Simulation summary

Formula & System & Method & Remark & Emission FWHM at room temperature for hole capture in charge state 0 [eV] \\
\hline
nordenskiöldine (B$_2$CaO$_6$Sn) & oxygen vacancy & r²SCAN with HSE06 band edges & further charges may be stable & 0.89 \\